{"formula": "orthorhombic BaMg2Ga6", "sg": "#71", "case": "(100) surface, film 8.6 angstroms in thickness", "xc": "r²SCAN+SOC", "computed electronic band gap [eV]": 0.00}
{"formula": "cubic CrAsSe", "sg": "#198", "case": "(001) surface, film 12.1 angstroms in thickness", "xc": "HSE12", "remark": "doubtful: the run may have ended in a false, metastable or unconverged electronic or spin state", "computed electronic band gap [eV]": 1.35}